Crystal & System & Functional & Remark & Result \\
\hline
Y2OBr2 & sheet & r2SCAN+D3(BJ)-ATM & - & electron affinity 4.17 eV \\
copper germanate (CuGeO$_{3}$) & neutral Cu vacancy in a sheet, relative to the pure elements, supercell of 30 atoms & MACE-MPA-0 (machine-learned potential) & not the ground state & E$_{f}$ 1.77 eV \\